crystal	case	functional	remark	shortest bond from adsorbate Rh to surface Al [Å]	shortest bond from adsorbate Rh to surface Rh [Å]	shortest bond from adsorbate C to surface Rh [Å]	shortest bond from adsorbate C to surface Al [Å]	longest Rh-C bond length within the adsorbate [Å]	longest C-C bond length within the adsorbate [Å]
Rh(cyclo[CCHCHCHCH]) adsorbed on Al/Rh-terminated RhAl(110) precovered with 2.0 Al(CH3) per nm²	1.01 nm² cell	rev-vdW-DF2	an adsorbed state may be short-lived	2.44	2.85	2.17	2.53	2.36	1.47